Computed values

crystal, system, functional, remark, result
"loss of one H atom from adsorbed CH2CHCHCH to the surface, forming CHCHCHCH* and H*, on Al-terminated CuAl2(001) (θ phase)", -, rev-vdW-DF2, not checked against measurements, reaction energy with each species adsorbed separately 0.65 eV
"methylated amorphous SiO2 (a model of SiOCH), with 2.8 Si-CH3 and 1.4 OH per nm²", "reaction [C4H11O3Si]* + Ru(tmm)(CO)3 → [C4H11O3Si]Ru(tmm)(CO)2* + CO (Ru(tmm)(CO)3 = tricarbonyl(trimethylenemethane)ruthenium) at a full inhibitor layer of butyltrihydroxysilane (bound by Si(nBu)(OH)3 → SiC4H11O3* + H*; 2.8 per nm²), less one molecule per cell,, 1.45 nm² cell", optB88-vdW//r2SCAN+rVV10, not checked against measurements; one patch of a glass that a learned potential made; the slab may have a lower form, ΔEr for forming the adsorbed products from the non-interacting reactants 0.52 eV; energy of the separated products relative to the separated reactants 0.71 eV
bare W(110), "reaction AlMe2(OiPr) → AlC4H10O* + CH3* (AlMe2(OiPr) = isopropoxodimethylaluminium) at a full inhibitor layer of aniline (bound by aniline → C6H6N* + ½ H2; 2.0 per nm²), less one molecule per cell,, 1.48 nm² cell", optB88-vdW//r2SCAN+rVV10, not checked against measurements, ΔEr for forming the adsorbed products from the non-interacting reactants -2.70 eV
scission of SiH2F* into SiH2* and F* on the (100) face of the δ phase of Ni2Si terminated by Ni (axes b < a < c), -, RPBE//rev-vdW-DF2, not checked against measurements, reaction energy with each species adsorbed separately 0.95 eV
the reaction CHNH* → HCN* + H* on Mo(110), -, r2SCAN+rVV10//rev-vdW-DF2, not checked against measurements, reaction energy with each species adsorbed separately -0.73 eV
surface decomposition of Pt(CH2)* to Pt* + CH2* over Pt(111), -, rev-vdW-DF2, this method puts whole depositions too far uphill, reaction energy with each species adsorbed separately 0.28 eV
amorphous Si3N4 with 4.3 NH2 and 4.3 NH per nm², "reaction N-H* + Mo(MeCp)(CO)2(NO) → N-Mo(CO)2(NO)* + MeCpH (Mo(MeCp)(CO)2(NO) = dicarbonyl(methylcyclopentadienyl)(nitrosyl)molybdenum) at a full inhibitor layer of acetylacetone (enol) (bound by Hacac + NH2* → C5H7O2* + NH3; 3.4 per nm²), less one molecule per cell,, 1.16 nm² cell", r2SCAN+rVV10, not checked against measurements; its edge-sharing tetrahedra may be unusually reactive; one patch of a glass that a learned potential made; the slab has a lower form, ΔEr for forming the adsorbed products from the non-interacting reactants 1.22 eV
the reaction CH2C(C)O* → CH2* + CCO* on Ru(10-11), -, RPBE//rev-vdW-DF2, not checked against measurements, reaction energy with each species adsorbed separately -0.56 eV
CH3CH(CH2)O* dissociation to CH3CH(CH)O* and H* on C54-phase TiSi2(131) with mixed Si/Ti termination (indexed with a < b < c), -, rev-vdW-DF2, not checked against measurements, reaction energy with each species adsorbed separately 0.40 eV
Mo(NH3)Br4* → Mo(HBr)(NH2)Br3* on the Mo/N-terminated β-Mo2N(001) surface, -, rev-vdW-DF2, this method puts whole depositions too far uphill, reaction energy with each species adsorbed separately 1.21 eV
reaction Rh(Me-amd)(CO)* → Rh(CO)* + Me-amd* on Si-terminated MnP-type RhSi(011) (axes b < a < c), "Me-amd: N,N'-dimethylacetamidinate", optB88-vdW//rev-vdW-DF2, this method puts whole depositions too far uphill, reaction energy with each species adsorbed separately -0.02 eV
elementary step CH3CH* + * → CH2CH* + H* on Al3Ti(110) with Al termination, -, rev-vdW-DF2, not checked against measurements, reaction energy with each species adsorbed separately 0.41 eV
the reaction CH3C(C)NH2* → CH2C(C)NH2* + H* on Co(0001), -, r2SCAN+rVV10//rev-vdW-DF2, not checked against measurements, reaction energy with each species adsorbed separately -0.06 eV
mono-F-terminated Si(100)-(2×1) (one F bonded to each dimer atom), "etch step (*Ge)SiF3 + F(g) → *Ge• + SiF4(g) (F• breaking the last Si-Ge back bond, from the Si side; once the site has reacted with 2 F2; Ge in place of three of the site's Si neighbours), lateral cell area of 1.18 nm²", HSE06-D3(BJ)//r2SCAN+rVV10, not checked against measurements, "net reaction energy including product desorption, relative to the separated reactants -4.24 eV; energy of reaction from the isolated reactants to the adsorbed products, without desorption -4.68 eV; product desorption energy 0.44 eV"
the reaction IrCl3* + H* → IrCl2* + HCl* on Si-terminated IrSi(011) (axes b < a < c), -, optB88-vdW//rev-vdW-DF2, this method puts whole depositions too far uphill; a bond is so stretched that an adsorbate may be little more than its pieces, reaction energy with each species adsorbed separately 0.45 eV
a-TiO2 slab with 4.1 surface OH per nm², "reaction [C6H6N]* + MoCl5 → Cl* + [C6H6N]MoCl4 at a full inhibitor layer of aniline (bound by aniline + OH* → C6H6N* + H2O; 2.7 per nm²), less one molecule per cell,, lateral cell area: 1.46 nm²", HSE06-D3(BJ)//r2SCAN+rVV10, not checked against measurements; in the adsorbed product the ligand only bridges to the surface; one patch of a glass that a learned potential made, ΔEr for forming the adsorbed products from the non-interacting reactants -2.00 eV